First-principles data

Q: What does ωB97M-V//ωB97X-D3(BJ) give for gaseous ZnEt(PMe3) (name: ethyl(trimethylphosphine)zinc) (remark: not checked against measurements)?
A: The adiabatic ionisation energy is 4.40 eV.

Q: What does r2SCAN-D4//ωB97X-D3(BJ) give for gaseous FeCp(OH) (name: (cyclopentadienyl)(hydroxo)iron) (remark: not checked against measurements; a ground state's spin is unsure)?
A: The adiabatic ionisation energy is 7.47 eV.

Q: What does ωB97M-V//ωB97X-D3(BJ) give for gaseous V(iPr)Cl2 (name: dichloro(isopropyl)vanadium) (remark: not checked against measurements)?
A: The adiabatic ionisation energy is 8.15 eV.

Task: estimate the r2SCAN-D4//ωB97X-D3(BJ) result for gaseous Mo(CO)2(CNMe) (name: dicarbonyl(methyl isocyanide)molybdenum) (remark: not checked against measurements; a ground state's spin is unsure).
Answer: adiabatic ionisation energy 7.04 eV

Task: estimate the r2SCAN-D4//ωB97X-D3(BJ) result for gaseous EtCOOH (name: propionic acid).
Answer: adiabatic ionisation energy 9.92 eV

Q: What does CCSD(T)//ωB97X-D3(BJ) give for gaseous WF2Cl (name: chlorodifluorotungsten) (remark: not checked against measurements; a ground state's spin is unsure)?
A: The adiabatic ionisation energy is 8.41 eV.

Task: estimate the r2SCAN-D4//ωB97X-D3(BJ) result for gaseous MoF4(OH) (name: tetrafluoro(hydroxo)molybdenum) (remark: not checked against measurements; a structure keeps a stray imaginary mode).
Answer: adiabatic ionisation energy 9.18 eV

Q: What does ωB97M-V//ωB97X-D3(BJ) give for gaseous Ge(hfac) (name: (hexafluoroacetylacetonato)germanium) (remark: not checked against measurements)?
A: The adiabatic ionisation energy is 7.07 eV.